DFT results

Crystal  Space group  Case  Functional  Remark  Result
V₄PdZn  P4/mmm, No. 123  -  r²SCAN  -  density of states N(E) averaged over approximately EF ± 0.2 eV 0.981 states/eV per atom
RaIn₂Br₆  R3, No. 146  -  r2SCAN+D3(BJ)  -  conduction-band effective mass 1.07 mₑ
K₅AuO₂Te  P4/mmm, No. 123  -  BLYP  -  conduction-band effective mass 1.00 mₑ
VRh  Cmmm, No. 65  -  vdW-DF2  -  density of states N(E) averaged over approximately EF ± 0.2 eV 0.882 states/eV per atom; mean Fermi speed 2.594 10⁵ m/s
Sr₂Li₃Al₄Si  P4̄m2, No. 115  -  GGA-PBEsol  -  incompressibility 42 GPa
BeCdSeTe  Pmm2, No. 25  +1% biaxial strain in the (100) plane  optPBE-vdW  -  total energy per atom referenced to zero strain 1.504 meV/atom; average of the two in-plane principal stresses (tension taken as positive) 0.984 GPa
Li₆PO₅I  F4̄3m, No. 216  -  r2SCAN+D4  -  heat of formation -2.3 eV atom⁻¹
SrAgI₂Br  C2, No. 5  -  GGA-PBEsol  -  minimum optical phonon frequency ω_min at the Γ point (imaginary modes negative) 18.41 cm⁻¹; direction-averaged optical dielectric constant 4.507; long-wavelength refractive index n∞ averaged over polarisation directions 2.123
AuCuIn2Te4  I-4  -  GGA-PBEsol  without LO-TO splitting  highest phonon wavenumber at q = 0 (without LO–TO splitting) 174 cm⁻¹
TaPd₆Sb  P4/mmm, No. 123  -  PET-OMAD-S (machine-learned potential)  without LO-TO splitting  highest phonon wavenumber at q = 0 (without LO–TO splitting) 198 cm⁻¹
LuRhF₆  R3̄, No. 148  -  PBEsol+SOC  -  calculated band gap 1.8 eV
SrAcInO₄  I4mm, No. 107  -  SevenNet-0+D3(BJ) (machine-learned potential)  -  incompressibility 125 GPa
Ba₂AuCu  P4/mmm, No. 123  -  MS1  -  heat of formation -0.3 eV atom⁻¹
InAl3N3As  R3m  +1.5% biaxial strain in the (0001) plane, other dimensions held  vdW-DF2  -  density of states N(E) averaged over approximately EF ± 0.2 eV 0.113 states/eV per atom; total energy per atom referenced to zero strain 4.658 meV/atom; average of the two in-plane principal stresses (tension taken as positive) 3.268 GPa
Na₂ThBr₂I₄  C2/m, No. 12  -  r2SCAN+D3(BJ)-ATM+SOC  doubtful: it relaxed to a cell whose proportions differ from the given one's by over 8%  atomic volume 41 A^3/atom
BaAg₂Sn₂  I4/mmm, No. 139  +1.5% biaxial strain in the (100) plane  HISS  -  minimum optical phonon frequency ω_min at the Γ point (imaginary modes negative) 26.18 cm⁻¹